DFT results

* orthorhombic Ga₃AgSr₂ (Fmmm, No. 69): r²SCAN plasma energy ħω_p 3.34 eV, rms Fermi velocity ⟨v_F²⟩^(1/2) 5.15 ×10⁵ m/s, ρλ 25.7 ×10⁻¹⁶ Ω m², ωp,min 2.16 eV, highest plasma frequency ωp in any direction 3.86 eV, resistivity–mean free path product along the best axis 20.7 ×10⁻¹⁶ Ω m²
* Y5AgAu4 (P4/mmm): r²SCAN plasma energy ħω_p 5.06 eV, rms Fermi velocity ⟨v_F²⟩^(1/2) 6.63 ×10⁵ m/s, ρλ 13.2 ×10⁻¹⁶ Ω m², ωp,min 4.63 eV, highest plasma frequency ωp in any direction 5.25 eV, resistivity–mean free path product along the best axis 12.0 ×10⁻¹⁶ Ω m²
* YbPtIn4 (Cmcm): r²SCAN plasma energy ħω_p 4.30 eV, rms Fermi velocity ⟨v_F²⟩^(1/2) 6.17 ×10⁵ m/s, ρλ 17.2 ×10⁻¹⁶ Ω m², ωp,min 3.42 eV, highest plasma frequency ωp in any direction 4.93 eV, resistivity–mean free path product along the best axis 13.4 ×10⁻¹⁶ Ω m²
* monoclinic In₃Cu₂Sr₃ (C2/m, No. 12): r²SCAN plasma energy ħω_p 3.94 eV, rms Fermi velocity ⟨v_F²⟩^(1/2) 5.82 ×10⁵ m/s, ρλ 19.5 ×10⁻¹⁶ Ω m², ωp,min 2.57 eV, highest plasma frequency ωp in any direction 4.89 eV, resistivity–mean free path product along the best axis 13.1 ×10⁻¹⁶ Ω m²
* Fr3MoS4 (Pmmn): r2SCAN+rVV10 plasma energy ħω_p 0.61 eV, rms Fermi velocity ⟨v_F²⟩^(1/2) 1.23 ×10⁵ m/s, ρλ 181 ×10⁻¹⁶ Ω m², ωp,min 0.34 eV, highest plasma frequency ωp in any direction 0.85 eV, resistivity–mean free path product along the best axis 104 ×10⁻¹⁶ Ω m²
* Ti2Mo3Si3 (Ibam): r²SCAN plasma energy ħω_p 2.31 eV, rms Fermi velocity ⟨v_F²⟩^(1/2) 2.29 ×10⁵ m/s, ρλ 23.3 ×10⁻¹⁶ Ω m², ωp,min 2.13 eV, highest plasma frequency ωp in any direction 2.47 eV, resistivity–mean free path product along the best axis 19.5 ×10⁻¹⁶ Ω m²
* orthorhombic GaOsThY (Amm2, No. 38): r²SCAN plasma energy ħω_p 3.70 eV, rms Fermi velocity ⟨v_F²⟩^(1/2) 4.00 ×10⁵ m/s, ρλ 15.8 ×10⁻¹⁶ Ω m², ωp,min 2.79 eV, highest plasma frequency ωp in any direction 4.31 eV, resistivity–mean free path product along the best axis 11.8 ×10⁻¹⁶ Ω m²
* orthorhombic UBN (Cmcm, No. 63): r²SCAN plasma energy ħω_p 1.32 eV, rms Fermi velocity ⟨v_F²⟩^(1/2) 1.64 ×10⁵ m/s, ρλ 51.8 ×10⁻¹⁶ Ω m², ωp,min 0.69 eV, highest plasma frequency ωp in any direction 1.60 eV, resistivity–mean free path product along the best axis 39.5 ×10⁻¹⁶ Ω m²
* monoclinic Rh₇Y₃Si₄ (C2/m, No. 12): r²SCAN plasma energy ħω_p 2.39 eV, rms Fermi velocity ⟨v_F²⟩^(1/2) 3.11 ×10⁵ m/s, ρλ 30.1 ×10⁻¹⁶ Ω m², ωp,min 1.77 eV, highest plasma frequency ωp in any direction 3.04 eV, resistivity–mean free path product along the best axis 20.4 ×10⁻¹⁶ Ω m²
* tetragonal ZnAu₂La₃ (P4/mmm, No. 123): r²SCAN plasma energy ħω_p 4.34 eV, rms Fermi velocity ⟨v_F²⟩^(1/2) 5.03 ×10⁵ m/s, ρλ 15.0 ×10⁻¹⁶ Ω m², ωp,min 3.70 eV, highest plasma frequency ωp in any direction 4.63 eV, resistivity–mean free path product along the best axis 13.6 ×10⁻¹⁶ Ω m²
* CeNi2Al5 (Immm): r²SCAN plasma energy ħω_p 3.74 eV, rms Fermi velocity ⟨v_F²⟩^(1/2) 4.83 ×10⁵ m/s, ρλ 18.4 ×10⁻¹⁶ Ω m², ωp,min 3.39 eV, highest plasma frequency ωp in any direction 4.26 eV, resistivity–mean free path product along the best axis 14.3 ×10⁻¹⁶ Ω m²
* Na2Hf2ZrS6 (C2/m): r²SCAN plasma energy ħω_p 3.41 eV, rms Fermi velocity ⟨v_F²⟩^(1/2) 5.28 ×10⁵ m/s, ρλ 22.7 ×10⁻¹⁶ Ω m², ωp,min 0.93 eV, highest plasma frequency ωp in any direction 4.14 eV, resistivity–mean free path product along the best axis 15.4 ×10⁻¹⁶ Ω m²
* cubic ZnAuAgZr (F4̄3m, No. 216): r²SCAN plasma energy ħω_p 4.35 eV, rms Fermi velocity ⟨v_F²⟩^(1/2) 6.18 ×10⁵ m/s, ρλ 16.5 ×10⁻¹⁶ Ω m²
* tetragonal ZnPt₁₂Hf₃ (P4/mmm, No. 123): r²SCAN plasma energy ħω_p 2.83 eV, rms Fermi velocity ⟨v_F²⟩^(1/2) 3.44 ×10⁵ m/s, ρλ 24.5 ×10⁻¹⁶ Ω m², ωp,min 2.13 eV, highest plasma frequency ωp in any direction 3.13 eV, resistivity–mean free path product along the best axis 20.2 ×10⁻¹⁶ Ω m²
* rhombohedral Zn₈Zr₃Sc (R3m, No. 160): r²SCAN plasma energy ħω_p 3.27 eV, rms Fermi velocity ⟨v_F²⟩^(1/2) 4.44 ×10⁵ m/s, ρλ 21.8 ×10⁻¹⁶ Ω m², ωp,min 3.13 eV, highest plasma frequency ωp in any direction 3.34 eV, resistivity–mean free path product along the best axis 21.2 ×10⁻¹⁶ Ω m²
* tetragonal Au₄Sr₂Ge₃As (P4̄m2, No. 115): r²SCAN plasma energy ħω_p 4.27 eV, rms Fermi velocity ⟨v_F²⟩^(1/2) 6.19 ×10⁵ m/s, ρλ 18.3 ×10⁻¹⁶ Ω m², ωp,min 3.08 eV, highest plasma frequency ωp in any direction 4.75 eV, resistivity–mean free path product along the best axis 14.9 ×10⁻¹⁶ Ω m²
* hexagonal ZnEuSi (P6₃/mmc, No. 194): r²SCAN plasma energy ħω_p 2.28 eV, rms Fermi velocity ⟨v_F²⟩^(1/2) 2.70 ×10⁵ m/s, ρλ 29.2 ×10⁻¹⁶ Ω m², ωp,min 1.70 eV, highest plasma frequency ωp in any direction 2.52 eV, resistivity–mean free path product along the best axis 24.3 ×10⁻¹⁶ Ω m²
* monoclinic Ni₂CoCe₂ (C2/m, No. 12): r²SCAN plasma energy ħω_p 2.30 eV, rms Fermi velocity ⟨v_F²⟩^(1/2) 2.06 ×10⁵ m/s, ρλ 21.1 ×10⁻¹⁶ Ω m², ωp,min 1.77 eV, highest plasma frequency ωp in any direction 2.80 eV, resistivity–mean free path product along the best axis 14.9 ×10⁻¹⁶ Ω m²
* tetragonal PdNiLaAs₂ (P4/nmm, No. 129): r²SCAN plasma energy ħω_p 3.66 eV, rms Fermi velocity ⟨v_F²⟩^(1/2) 5.19 ×10⁵ m/s, ρλ 20.1 ×10⁻¹⁶ Ω m², ωp,min 2.79 eV, highest plasma frequency ωp in any direction 4.03 eV, resistivity–mean free path product along the best axis 16.1 ×10⁻¹⁶ Ω m²
* tetragonal Ni₉CrZr₂ (P4/mmm, No. 123): r²SCAN plasma energy ħω_p 2.67 eV, rms Fermi velocity ⟨v_F²⟩^(1/2) 2.07 ×10⁵ m/s, ρλ 23.5 ×10⁻¹⁶ Ω m², ωp,min 2.17 eV, highest plasma frequency ωp in any direction 2.89 eV, resistivity–mean free path product along the best axis 19.1 ×10⁻¹⁶ Ω m²
* monoclinic Nd₂CeLa₃N₆ (C2/m, No. 12): r²SCAN plasma energy ħω_p 2.70 eV, rms Fermi velocity ⟨v_F²⟩^(1/2) 4.53 ×10⁵ m/s, ρλ 31.3 ×10⁻¹⁶ Ω m², ωp,min 2.60 eV, highest plasma frequency ωp in any direction 2.86 eV, resistivity–mean free path product along the best axis 27.9 ×10⁻¹⁶ Ω m²
* monoclinic Sn₄Pt₂Ni (C2/m, No. 12): r²SCAN plasma energy ħω_p 5.28 eV, rms Fermi velocity ⟨v_F²⟩^(1/2) 7.01 ×10⁵ m/s, ρλ 13.2 ×10⁻¹⁶ Ω m², ωp,min 4.33 eV, highest plasma frequency ωp in any direction 6.36 eV, resistivity–mean free path product along the best axis 9.79 ×10⁻¹⁶ Ω m²
* V6Sn2C (P-62m): r²SCAN plasma energy ħω_p 2.17 eV, rms Fermi velocity ⟨v_F²⟩^(1/2) 2.47 ×10⁵ m/s, ρλ 27.4 ×10⁻¹⁶ Ω m², ωp,min 2.02 eV, highest plasma frequency ωp in any direction 2.45 eV, resistivity–mean free path product along the best axis 21.4 ×10⁻¹⁶ Ω m²
* tetragonal MnAg₅Cl₈ (I4̄, No. 82): r2SCAN+U+rVV10 plasma energy ħω_p 1.02 eV, rms Fermi velocity ⟨v_F²⟩^(1/2) 1.22 ×10⁵ m/s, ρλ 62.4 ×10⁻¹⁶ Ω m², ωp,min 0.95 eV, highest plasma frequency ωp in any direction 1.05 eV, resistivity–mean free path product along the best axis 60.4 ×10⁻¹⁶ Ω m²
* hexagonal GaZr₄PN₂ (P6̄m2, No. 187): r²SCAN plasma energy ħω_p 2.97 eV, rms Fermi velocity ⟨v_F²⟩^(1/2) 4.14 ×10⁵ m/s, ρλ 24.8 ×10⁻¹⁶ Ω m², ωp,min 2.45 eV, highest plasma frequency ωp in any direction 3.20 eV, resistivity–mean free path product along the best axis 21.9 ×10⁻¹⁶ Ω m²
* tetragonal Ga₂CaSr₂ (P4/mbm, No. 127): r²SCAN plasma energy ħω_p 2.63 eV, rms Fermi velocity ⟨v_F²⟩^(1/2) 3.12 ×10⁵ m/s, ρλ 24.8 ×10⁻¹⁶ Ω m², ωp,min 2.50 eV, highest plasma frequency ωp in any direction 2.87 eV, resistivity–mean free path product along the best axis 20.5 ×10⁻¹⁶ Ω m²
* orthorhombic Au₃Sr₂ (Immm, No. 71): r²SCAN plasma energy ħω_p 4.73 eV, rms Fermi velocity ⟨v_F²⟩^(1/2) 7.29 ×10⁵ m/s, ρλ 17.2 ×10⁻¹⁶ Ω m², ωp,min 4.10 eV, highest plasma frequency ωp in any direction 5.53 eV, resistivity–mean free path product along the best axis 12.7 ×10⁻¹⁶ Ω m²
* tetragonal Cu₄NiY₅ (P4/mmm, No. 123): r²SCAN plasma energy ħω_p 4.72 eV, rms Fermi velocity ⟨v_F²⟩^(1/2) 5.30 ×10⁵ m/s, ρλ 12.1 ×10⁻¹⁶ Ω m², ωp,min 3.84 eV, highest plasma frequency ωp in any direction 5.11 eV, resistivity–mean free path product along the best axis 10.4 ×10⁻¹⁶ Ω m²
* orthorhombic Al₃Zn₅ (Cmmm, No. 65): r²SCAN plasma energy ħω_p 10.99 eV, rms Fermi velocity ⟨v_F²⟩^(1/2) 15.7 ×10⁵ m/s, ρλ 6.56 ×10⁻¹⁶ Ω m², ωp,min 10.72 eV, highest plasma frequency ωp in any direction 11.44 eV, resistivity–mean free path product along the best axis 6.08 ×10⁻¹⁶ Ω m²
* BaHfZn4 (P6/mmm): r²SCAN plasma energy ħω_p 3.61 eV, rms Fermi velocity ⟨v_F²⟩^(1/2) 4.34 ×10⁵ m/s, ρλ 18.3 ×10⁻¹⁶ Ω m², ωp,min 1.84 eV, highest plasma frequency ωp in any direction 4.23 eV, resistivity–mean free path product along the best axis 14.0 ×10⁻¹⁶ Ω m²
* tetragonal GaZn₂Cu₉ (P4/mmm, No. 123): r²SCAN plasma energy ħω_p 8.32 eV, rms Fermi velocity ⟨v_F²⟩^(1/2) 10.6 ×10⁵ m/s, ρλ 7.69 ×10⁻¹⁶ Ω m², ωp,min 8.18 eV, highest plasma frequency ωp in any direction 8.39 eV, resistivity–mean free path product along the best axis 7.44 ×10⁻¹⁶ Ω m²
* orthorhombic Co₂C (Pnnm, No. 58): r²SCAN plasma energy ħω_p 2.22 eV, rms Fermi velocity ⟨v_F²⟩^(1/2) 1.98 ×10⁵ m/s, ρλ 22.3 ×10⁻¹⁶ Ω m², ωp,min 1.89 eV, highest plasma frequency ωp in any direction 2.52 eV, resistivity–mean free path product along the best axis 17.0 ×10⁻¹⁶ Ω m²